r2SCAN run on cesium yttrium hafnium nitride CsY₂Hf₃N₆ in P3̄m1, #164 finished: net magnetic moment = 0.00 μB per atom
PBEsol run on Ga₄Si₃P₃N₁₃ in P4̄3n, #218 finished: shear modulus = 102 GPa, Young's modulus = 258 GPa
r2SCAN run on Mn-Fe-Al compound MnFe₅Al₄ in Pmmm, #47 finished: formation energy = -0.17 eV per atom
r2SCAN run on thallium rhodium oxide TlRh₃O₆ in Cmcm, #63, (001) face finished: surface energy = 0.18 J/m²
r2SCAN run on Lu-Y-Ni compound Lu₃Y₃Ni₂ in Pmc2₁, #26 finished: density = 7.49 g/cm³, energy above competing phases = 13 meV/atom, cohesive energy = 4.55 eV/atom, states at Fermi level = 0.89 per eV per atom
r2SCAN run on silver hydrogen difluoride in I4/mcm, #140 finished: formation energy = -1.45 eV per atom
HSE06 with spin-orbit coupling where it matters, at 300 K run on CaMg₂AsP in P2/c, #13, carriers: holes finished: density-of-states mass of the holes in HSE06 = 0.52 mₑ
r2SCAN run on Mo-Re-Ir compound Mo₂ReIr₃ in Pmma, #51 finished: volume = 14.6 Å³ per atom
HSE06 run on ordered BeSe₀.₅S₀.₅ in P3m1, #156 finished: calculated band gap = 3.91 eV
HSEsol run on silver mercury niobium oxide AgHg₂Nb₃O₁₀ in P3m1, #156 finished: formation energy = -1.92 eV per atom
r2SCAN run on titanium vanadium nitride Ti₄VN₅ in P6₃/mmc, #194 finished: shear modulus = 188 GPa, Young's modulus = 460 GPa
HSE06 run on potassium scandium selenide KScSe₂ in R3̄m, #166 finished: calculated least direct gap = 3.11 eV, calculated band gap with spin-orbit coupling = 2.18 eV, density = 3.84 g/cm³, energy above competing phases = -120 meV/atom